{"compound": "rhombohedral Pb3BiCs2", "space_group": "No. 166", "method": "SevenNet-l3i5 (machine-learned potential)", "formation enthalpy [eV per atom]": -0.22}
{"compound": "beta-Ge3N4", "space_group": "No. 176", "system": "P63/m symmetry prior to optimization", "method": "GGA-PBE", "remark": "doubtful: it includes the strain energy of another functional's geometry", "formation enthalpy [eV per atom]": -0.02, "experiment": "Ge3N4 (phase not stated): formation enthalpy -65.3 kJ/mol (298 K)"}